Computed values

1. monoclinic CrN2W [Cm], -1.5% isotropic strain within the (001) plane: TM density of states within about 0.4 eV of the Fermi level 0.423 states/eV per atom, largest spin moment on one atom 2.272 μB
2. orthorhombic BaIrO4Sr [Cmmm]: r2SCAN meta-GGA energy of formation -2.16 eV/atom